Calculated properties

According to optB86b-vdW on r²SCAN geometries, Sb migration by the vacancy mechanism in Ti2N (space group P42/mnm) (on Ti's site, paired with a vacancy of Ti) (remark: not checked against measurements; may not be converged with the cell's size; the host rearranges differently round the pair and the lone vacancy) has a binding energy of the solute–vacancy pair (positive values mean binding) of 2.40 eV.

According to r²SCAN, Hf migration by the vacancy mechanism in RuTi (space group Pm-3m) (on Ti's site, paired with a vacancy of Ti) (remark: not checked against measurements) has a binding energy of the solute–vacancy pair (positive values mean binding) of 0.12 eV.

According to PBEsol on r²SCAN geometries, vacancy-mediated calcium diffusion in trigonal Al$_{3}$Ni$_{2}$ (space group P$\bar{3}$m1) (Ni-site substitutional–vacancy pair, vacancy also on the Ni site) (remark: not checked against measurements; the host rearranges differently round the pair and the lone vacancy; in the lowest pair an atom of Al has filled the Ni vacancy and left its own site empty) has a binding energy of the solute–vacancy pair (positive values mean binding) of 2.47 eV.

According to optB86b-vdW on r²SCAN geometries, Hf migration by the vacancy mechanism in TaSi2 (space group P6222) (on Ta's site, paired with a vacancy of Ta) (remark: not checked against measurements) has a binding energy of the solute–vacancy pair (positive values mean binding) of 0.10 eV.

At the optB86b-vdW on r²SCAN geometries level, vacancy-mediated beryllium diffusion in cubic niobium(IV) carbide (space group Fm$\bar{3}$m) (C-site substitutional–vacancy pair, vacancy also on the C site) (remark: not checked against measurements) shows a binding energy of the solute–vacancy pair (positive values mean binding) of -0.11 eV.

At the r²SCAN level, Cr migration by the vacancy mechanism in NbN (space group P-6m2) (on Nb's site, paired with a vacancy of Nb) (remark: not checked against measurements) shows a binding energy of the solute–vacancy pair (positive values mean binding) of 0.31 eV.

According to r²SCAN, vacancy-mediated lanthanum diffusion in trigonal diniobium nitride (space group P$\bar{3}$1m) (Nb-site substitutional–vacancy pair, vacancy also on the Nb site) (remark: not checked against measurements) has a binding energy of the solute–vacancy pair (positive values mean binding) of 1.17 eV.

At the r²SCAN level, vacancy-mediated gallium diffusion in cubic zirconium mononitride (space group Fm$\bar{3}$m) (N-site substitutional–vacancy pair, vacancy also on the N site) (remark: not checked against measurements) shows a binding energy of the solute–vacancy pair (positive values mean binding) of 0.18 eV.

According to r²SCAN, vacancy-mediated titanium diffusion in trigonal tantalum hemicarbide (space group P$\bar{3}$m1) (Ta-site substitutional–vacancy pair, vacancy also on the Ta site) (remark: not checked against measurements) has a binding energy of the solute–vacancy pair (positive values mean binding) of 0.06 eV.

At the RPBE on r²SCAN geometries level, Pt migration by the vacancy mechanism in NiSi (space group Pnma) (starting from Pt on Si's site and a vacancy of Si, whose lowest pair has Pt moved to Ni's site, axes b < a < c) (remark: not checked against measurements; may not be converged with the cell's size; the host rearranges differently round the pair and the lone vacancy) shows a binding energy of the solute–vacancy pair (positive values mean binding) of 0.29 eV.

At the optB86b-vdW on r²SCAN geometries level, Rh migration by the vacancy mechanism in HfC (space group Fm-3m) (on Hf's site, paired with a vacancy of Hf) (remark: not checked against measurements) shows a binding energy of the solute–vacancy pair (positive values mean binding) of 1.38 eV.

According to PBEsol on r²SCAN geometries, vacancy-mediated indium diffusion in hexagonal molybdenum monocarbide (space group P$\bar{6}$m2) (C-site substitutional–vacancy pair, vacancy also on the C site) (remark: not checked against measurements) has a binding energy of the solute–vacancy pair (positive values mean binding) of 0.48 eV.